Simulation summary

With r²SCAN+rVV10, we obtain for orthorhombic PdS2 in Pbca (remark: doubtful: the gap is so narrow that the bands may be crossed or inverted) a computed direct band gap of 0.980 eV. When unstrained AlAs (F-43m) is measured, the static permittivity is 10.06 (300 K). With RPBE, we obtain for wurtzite AlAs in P63mc (-3.6% uniaxial strain along [11-20]) a static dielectric constant of 11.4.